DFT results

With r²SCAN+rVV10, we obtain for the reaction MoO2Cl2 → MoO2Cl* + Cl* at a full inhibitor layer of trimethoxy(propyl)silane (bound by Si(nPr)(OMe)3 → SiC5H13O2* + CH2O* + ½ H2; 2.0 per nm²), less one molecule per cell, on bare W(110) (1.48 nm² cell) (remark: not checked against measurements; a higher saddle may lie on the way; from a constrained structure, not a true saddle; the reference layer relaxed to a lower form) an apparent activation energy relative to the separated reactants of -4.99 eV.
Calculations on an antiparallel bilayer of GaS in AbbA AccA stacking (sites lettered from the bottom, anions in capitals) with rev-vdW-DF2 (remark: not checked against measurements; sensitive to the choice of valence shells) yield an energy relative to AbbA BaaB stacking of 60.91 meV per unit cell and a perpendicular distance between facing atomic planes of neighbouring layers of 3.738 Å.
With rev-vdW-DF2, we obtain for a coherent epitaxial Ir film on Pd(111) (remark: the same calculation in r2SCAN+rVV10 missed its lab check on wetting) a ΔE$_f$ (ML 1) per atom vs. unstrained bulk metal, negative for wetting of 0.61 eV, an energy cost per atom of growing monolayer 2 from strain-free bulk metal of -0.08 eV, an energy cost per atom of growing monolayer 3 from strain-free bulk metal of -0.05 eV, an energy per unit area to cover the bare substrate with one monolayer taken from the bulk metal of 1.48 J/m², a binding energy per atom of the first monolayer relative to free atoms (positive = bound) of 7.09 eV and a burial energy per atom of the first monolayer, below the substrate's top layer of -0.37 eV.
With LAK, we obtain for ReSiTa (No. 46) (r²SCAN geometry, c < a < b setting) a ρλ along the a axis at constant λ of 50.5 ×10⁻¹⁶ Ω m², a (ρ₀λ)_b, constant mean free path of 42.1 ×10⁻¹⁶ Ω m², a resistivity–mean free path product for transport along c, constant-λ approximation of 67.1 ×10⁻¹⁶ Ω m² and a resistivity scaling figure of merit ρλ (constant-λ approximation, from orientation-averaged σ) of 51.3 ×10⁻¹⁶ Ω m².
Calculations on $\mathrm{W_{Ni}}$ in dinickel silicide (No. 62) (Ni 4c site with nearest-neighbor Si at 2.32 Å) with r²SCAN yield an Ω$_{rel}$ (supercell size: 192 sites) of 8.1 Å³, a shortest defect–Si distance of 2.45 Å, an off-centre displacement of the W defect atom from its site of 0.09 Å and a Bader net charge of the tungsten atom forming the defect of 0.45 e.
With CCSD(T)//ωB97X-D3(BJ), we obtain for the gas-phase dissociative electron attachment e⁻ + i-C4H10 → iPr + CH3⁻ (parent molecule: isobutane) (remark: not checked against measurements) a thermodynamic threshold (T = 0 K) of 3.65 eV.
Calculations on the gas-phase dissociation BMe3(PH3) → BMe3 + PH3 with CCSD(T)//ωB97X-D3(BJ) (remark: not checked against measurements) yield a dissociation energy at 0 K of 0.06 eV.
With scalar-relativistic Hartree-Fock, we obtain for an isolated pair of neutral Mg and Kr atoms (lowest electronic state found, relative to the separate atoms) (remark: not checked against measurements) a V(r = 3 Å) of 0.471 eV, a V(r = 3.25 Å) of 0.293 eV, a V(r = 3.5 Å) of 0.179 eV and a V(r = 3.75 Å) of 0.107 eV.